Calculated properties

r2SCAN run on Ir2Pt2B (P3m1) finished: E_form = -0.11 eV/atom
PBE run on YMgTl₂ (Fm-3m, No. 225) finished: E_form = -0.22 eV/atom
r2SCAN run on Cu(AsF₆)F (Imma, No. 74) finished: E_form = -2.13 eV/atom
r2SCAN run on Mg₂Hg (I4₁/amd, No. 141) finished: E_form = -0.16 eV/atom [experiment: Mg2Hg (phase not stated): formation enthalpy = -79.9 kJ/mol, or -0.276 eV/atom (298 K, Knudsen effusion mass spectrometry)]
PBEsol run on LaY (R-3m, No. 166) finished: E_form = 0.00 eV/atom
r²SCAN+rVV10 run on Ba₃TiSi₂O₉ (C2/c, No. 15) finished: E_form = -3.29 eV/atom
PBE run on Rb₂GeAs₂ (Ibam, No. 72) finished: E_form = -0.40 eV/atom
HSE06 run on Na2TiWO6 (R3) finished: E_form = -2.45 eV/atom
r2SCAN run on NaWSbO₆ (R3, No. 146) finished: E_form = -1.96 eV/atom
r2SCAN run on AcOsN₂ (P4/mmm, No. 123) finished: E_form = -0.81 eV/atom
r2SCAN run on CaAuIn₂ (Cmcm, No. 63) finished: E_form = -0.64 eV/atom
PBEsol run on A15 Mo₃Ir finished: E_form = -0.10 eV/atom
PBEsol run on Cd(IO₃)₂ (P1, No. 1) finished: E_form = -0.58 eV/atom
r2SCAN run on PaTcBN (P4/nmm, No. 129) finished: E_form = -0.94 eV/atom
PBEsol run on BaMgTl₃ (I-4m2, No. 119) finished: E_form = -0.28 eV/atom
r²SCAN+rVV10 run on AgLuS₂ (I4₁md, No. 109) finished: E_form = -1.50 eV/atom